Calculated properties

Compound	Space group	System	Method	Result
BaSrNH	P63mc	at the lattice parameters of BaCaNH	DD-r2SCANH	onset of strong absorption (10 per μm) 3.030 eV; reflectance at 589 nm 19.99 %; refractive index at 589 nm 2.618; extinction coefficient at 589 nm 0.000; refractive index at 193 nm 1.555; extinction coefficient at 193 nm 1.540
SrMgZnSi2	I-4m2	-	SCAN+rVV10	density of states within about 0.4 eV of the Fermi level 0.234 states/eV per atom
BaRhRuSn2	P4/nmm	-	MS-B86bl	calculated band gap 0.00 eV
M'-LuTaO4	P2/c	+1.5% biaxial strain in the (010) plane	DFT (r2SCAN)	hole mass (harmonic mean over directions) 1.650 m_e; median energy of the optical transitions 9.175 eV; energy relative to the unstrained cell 5.628 meV/atom; mean in-plane stress, positive in tension 5.247 GPa